Simulation summary

Q: What does LDA give for Pt_Ni (site 1 of 3) in Co4Cu3Ni3 (P3m1) (16.7% Pt)?
A: The density of states N(E) averaged over approximately EF ± 0.4 eV is 1.037 states/eV per atom, the spin polarisation of the electronic states near the Fermi level is -53.76 %, the net μ_spin per cell is 15.52 μB and the largest single-site spin moment (m_max) is 1.653 μB.

Q: What does r²SCAN give for Bi substituting for Mg in bridgmanite (MgSiO3) (Pnma) (1 in 8)?
A: The substitutional energy is 10.10 eV.

Task: estimate the r²SCAN result for Rh_Ga⁰ in GaLi2Rh (F-43m) (32-atom cell, from the pure elements) (remark: doubtful).
Answer: formation enthalpy 1.73 eV

Task: estimate the TPSSh result for P_Ga⁰ (site 1 of 2) in Ga6InP7 (R3) (28-atom cell).
Answer: calculated largest Eg near the Fermi energy 0.915 eV and calculated energy of the lowest unoccupied state relative to the highest occupied state 0.771 eV

Q: What does r²SCAN give for the (001) surface of YCrO3 (Pnma) (5.2 Å film) (remark: not the ground state)?
A: The largest single-site spin moment (m_max) is 2.806 μB.

Task: estimate the rVV10 result for HfPtS6Sn (P312).
Answer: volume per atom 22.6 Å^3/atom

Task: estimate the GGA-PBEsol result for AsHf2P (R-3m).
Answer: density of states N(E) averaged over approximately EF ± 0.4 eV 0.396 states/eV per atom

Task: estimate the HSE result for P_S (site 1 of 3) in Cd2Hg2S3Se (Pm) (1 in 12).
Answer: calculated largest Eg near the Fermi energy 0.854 eV and calculated energy of the lowest unoccupied state relative to the highest occupied state 0.000 eV

Task: estimate the r²SCAN result for Cd2Hg4Se3Te9Zn6 (Fmm2).
Answer: avg. distance from Te to its 4 NNs 2.751 Å

Q: What does MS1 give for a film, in (11-20) orientation, of AsBaGe (about 9 Å thick, with Al for the outermost As)?
A: The density of states N(E) averaged over approximately EF ± 0.2 eV is 0.482 states/eV per atom.

Task: estimate the r²SCAN result for Ag_Au (5-fold site) in As4Au3Ba2Cu (C222) (1 in 9).
Answer: substitutional energy 0.33 eV

Task: estimate the TASK result for the (110) surface plane of AlN5Sc2Y2 (C2/m) (12.1 Å film).
Answer: electron affinity χ 0.66 eV

Task: estimate the r²SCAN result for InMn3Ti5 (Imm2) (remark: doubtful: it includes the strain energy of another functional's geometry).
Answer: formation energy referenced to the I4/mmm phases of Ti8In and Mn8In -208.1 meV/atom

Task: estimate the v2-sregTM result for Al_Ge (site 2 of 4) in CuGe4Zr2 (Cmcm) (12.5% Al).
Answer: density of states N(E) averaged over approximately EF ± 0.4 eV 0.339 states/eV per atom

Q: What does PET-MAD-S 1.6 (machine-learned potential) give for W_Hf (14-fold site) in Hf4O (C2/c) (1 in 24)?
A: The substitutional energy is 1.81 eV.

Q: What does GGA-PBEsol give for Mn_Ni in Au3Ni (C2/m) (1 in 8)?
A: The substitutional energy is -0.36 eV.

Task: estimate the GGA-PBEsol result for ZnInSn (F-43m).
Answer: compression modulus 53 GPa

Q: What does r²SCAN give for a film, in (10-11) orientation, of Al2CoNi2 (about 9 Å thick (on the ordered crystal's own axes), with Si for the outermost Al)?
A: The density of states N(E) averaged over approximately EF ± 0.2 eV is 0.672 states/eV per atom, the spin polarisation of the electronic states near the Fermi level is -32.82 % and the largest single-site spin moment (m_max) is 0.974 μB.

Q: What does HSE give for Ti_V (site 1 of 2) in Sb2Se4V (P-1) (1 in 4) (remark: doubtful: it includes the strain energy of another functional's geometry)?
A: The substitutional energy is 0.30 eV.

Task: estimate the r²SCAN result for the (10-10) surface plane of BaHfS3 (R-3c) (4.1 Å film).
Answer: surface energy γ 0.44 J m-2

Q: What does LDA give for the (100) surface plane of Se2Te3Zn5 (Imm2) (8.3 Å film)?
A: The IP is 5.58 eV.

Task: estimate the r²SCAN result for the (110) surface plane of CaGeLi2 (Fm-3m) (6.9 Å film).
Answer: surface energy γ 0.85 J m-2

Q: What does r²SCAN give for the (110) surface plane of Au5Ga2Zn2 (C2/m) (7.8 Å film)?
A: The calculated electronic band gap is 0.00 eV.

Task: estimate the MACE-MPA-0 (machine-learned potential) result for the (010) surface plane of Cu5Ni (Amm2) (7.5 Å film).
Answer: surface energy γ 1.63 J m-2

Q: What does GGA-PBEsol give for Zn_Cu in Cu2Ga7Sr3 (C2/m) (1 in 6)?
A: The substitutional energy is 0.01 eV.

Task: estimate the GGA-PBEsol result for the (110) surface of Pd8SbSe2 (C2/m) (7.7 Å film).
Answer: surface energy γ 1.19 J m-2

Q: What does GGA-PBEsol give for Zn substituting for Ga (site 2 of 3) in La2IrPt3Ga4 (C222) (1 in 12)?
A: The density of states N(E) averaged over approximately EF ± 0.4 eV is 0.567 states/eV per atom.

Task: estimate the r²SCAN result for the (11-20) surface of KIrS2 (P-3m1) (3.7 Å film).
Answer: calculated smallest valence-to-conduction band gap at the same k-point 0.485 eV

Task: estimate the r²SCAN+SOC result for AlHfPt6 (P4/mmm).
Answer: density of states N(E) averaged over approximately EF ± 0.4 eV 0.460 states/eV per atom

Q: What does r²SCAN+D3(BJ) give for Sb substituting for Ti in HfTiSe4 (P2/m) (1 in 4)?
A: The density of states N(E) averaged over approximately EF ± 0.4 eV is 0.233 states/eV per atom.

Q: What does PET-MAD-S 1.6 (machine-learned potential) give for GaSc2Sn3 (I41/amd)?
A: The softest optical mode frequency at q = 0 (negative if unstable) is 39.52 1/cm.

Task: estimate the LDA result for Ga2Sc2Zr (P4/mbm) (remark: doubtful: it includes the strain energy of another functional's geometry).
Answer: enthalpy of formation -0.53 eV per atom